First-principles data

When tetragonal Ti₆AlO₃ (space group I4mm) is calculated with DFT (r2SCAN), the enthalpy of formation is -1.77 eV/atom.
We ran DFT (r2SCAN) on tetragonal Rh₄Sr₂B (space group I4/mmm) and found that its maximum local moment m_max is 0.40 μB, its saturation magnetisation μ_0M_s is 0.12 T, its absolute value of the spin polarization at E_F is 48 % and its FM stabilisation energy against the most favourable competing order is 6 meV per magnetic atom.
We ran DFT (r2SCAN) on CaYNiGa2Si (space group I-4m2) and found that its crystal density is 4.98 g/cm^3, its signed distance to the hull of all other phases (positive above) is 43 meV per atom, its cohesion energy is 4.23 eV/atom and its total DOS at the Fermi energy is 0.45 per eV per atom.
When trigonal Be₂CaAs₂ (space group P3̄m1) is calculated with Slack's formula on r2SCAN+rVV10's elastic constants, the lattice thermal conductivity estimated with the Slack equation at 300 K is 23.9 W m⁻¹ K⁻¹.
When trigonal NbGa₃Ra₃Si₂O₁₄ (space group P321) is calculated with DFT (r2SCAN), the enthalpy of formation is -2.83 eV/atom.
We ran DFT (r2SCAN) on a (010)-oriented orthorhombic SnBa₈O₆ surface (space group Amm2) and found that its specific surface energy is 0.38 J/m².
We ran r2SCAN+U on hexagonal V₃Ba₅O₁₃ (space group P6₃/m) and found that its magnetization M is 0.00 Bohr magnetons per atom.
When Cs2VSbSeS4 (space group Pnma) is calculated with r2SCAN+rVV10, the bulk elastic modulus is 11 GPa.
When monoclinic ThCa₁₁C₂₄ (space group Pm) is calculated with r2SCANh, the crystal density is 2.77 g/cm^3 and the signed distance to the hull of all other phases (positive above) is 106 meV per atom.
We ran r2SCAN+rVV10 on SiO2 (space group P2/m) and found that its crystal density is 2.24 g/cm^3 and its cohesion energy is 6.52 eV/atom. In experiments on SiO2 (phase not stated), the cohesive energy is 6.43 eV per atom (heats of formation). In experiments on SiO2 (α-tridymite), the density is 2.26 g/cm³.
When monoclinic ZrTe₃ (space group P2₁/m) is calculated with r2SCAN+D4, the magnetization M is 0.00 Bohr magnetons per atom.
When RaCo2F6 (space group Fm-3m) is calculated with hybrid DFT (HSE06), the computed energy gap is 5.06 eV.